Computed values

When AlAs<sub>6</sub>GaIn<sub>4</sub> in P3m1, No. 156 is calculated with PBEsol, the volume is 26.4 Å³ per atom.